First-principles data

Q: What does RPBE//rev-vdW-DF2 give for SiH2I2 adsorbed on Si-terminated MnP-type RhSi(011) (axes b < a < c) (remark: the same calculation in rev-vdW-DF2 missed its lab check; some starts fell apart, so it may be short-lived)?
A: The adsorbate binding energy (negative = attractive) is 0.29 eV and the formation energy referenced to gas-phase HI, SiH4 and H2 is -0.94 eV.